Crystal	Space group	Theory	Elastic constant (C44) [GPa]	Elastic constant (C55) [GPa]	Elastic constant (C66) [GPa]	Elastic constant (C15) [GPa]	Elastic constant (C25) [GPa]	Elastic constant (C35) [GPa]
Sc8CoCu2	C2/m	r2SCAN meta-GGA	47.2	24.3	49.7	-2.3	-0.5	-3.5